First-principles data

| compound | space group | case | method | remark | quadrupole coupling eQVzz/h of ¹⁷O [MHz] | net spin on the atom (in its Voronoi cell) [electrons] |
|---|---|---|---|---|---|---|
| sapphire (Al2O3) | - | H in an interstitial position adjacent to Ca incorporated on the Al sublattice, charge -1, spin 1/2, about C1 symmetry, nucleus: O with 4 Al at 1.86 to 2.01 Å and 1 H at 2.01 Å, 2.01 Å from the atom with the most spin | r2SCAN on HSE06 geometries | this charge is never the stable one | 2.03 | 0.056 |
| monoclinic HfO2 | P21/c | vanadium (V, which isn't a vacancy) on Hf's site, charge +2, spin 1/2, about C1 symmetry, nucleus: O with 3 Hf at 2.05 to 2.14 Å, 2.55 Å from the atom with the most spin | r2SCAN on HSE06 geometries | a lower, rearranged state exists | -1.58 | 0.139 |
| monoclinic ZrO2 | - | Pd incorporated on the Zr sublattice, charge -1, spin 1/2, about C1 symmetry, nucleus: O with 1 Pd at 1.97 Å and 2 Zr at 2.06 to 2.09 Å, 1.97 Å from the atom with the most spin | r2SCAN on HSE06 geometries | - | -6.32 | 0.015 |